First-principles data

Q: What does r²SCAN with HSE06 band edges give for O on the N site in SrSiN$_2$ [P2$_1$/c] (lattice site 4e (0.29, 0.09, 0.92), growth environment where the defect forms most readily)?
A: The E$_{form}$ (E$_F$ at midgap) is 0.54 eV.

Q: What does r²SCAN with HSE06 band edges give for K on the Ba site in MgBaO$_2$ [P4/nmm] (growth conditions giving the lowest defect formation energy) (remark: further charges may be stable)?
A: The E$_{form}$ (E$_F$ at midgap) is -0.58 eV.

Q: What does r²SCAN with HSE06 band edges give for Nb on the Ti site in TiZr$_3$Pb$_4$O$_{12}$ [P1] (growth conditions giving the lowest defect formation energy) (remark: further charges may be stable)?
A: The E$_{form}$ (E$_F$ at midgap) is -0.40 eV.

Q: What does r²SCAN with HSE06 band edges give for Al on the Hf site in monoclinic HfO$_2$ (growth conditions giving the lowest defect formation energy)?
A: The E$_{form}$ (E$_F$ at midgap) is 0.92 eV.

Task: estimate the r²SCAN+rVV10 with HSE06 band edges result for interstitial Cd in MgCd4S5 [I-4] (in the growth that favours it most) (remark: further charges may be stable).
Answer: E$_{form}$ (E$_F$ at midgap) 0.65 eV

Task: estimate the r²SCAN+rVV10 with HSE06 band edges result for Tb on the Te site in Te$_2$SO$_7$ [Pmn2$_1$] (growth conditions giving the lowest defect formation energy) (remark: The perfect crystal gains by a distortion that a defect or a carrier set off in another calculation, so it is probably unstable at 0 K, and these numbers are for the undistorted form).
Answer: E$_{form}$ (E$_F$ at midgap) 0.18 eV

Q: What does r²SCAN with HSE06 band edges give for Cl on the O site in monoclinic NbAlO$_4$ [C2/m] (4i site at (0.37, 0, 0.81), under the growth conditions most favorable for the defect) (remark: further charges may be stable)?
A: The E$_{form}$ (E$_F$ at midgap) is 0.21 eV.

Task: estimate the r²SCAN with HSE06 band edges result for Al on Ge's site in Zn2GeSiN4 [I-4] (in equilibrium with the phases into which the crystal would decompose).
Answer: E$_{form}$ (E$_F$ at midgap) 0.89 eV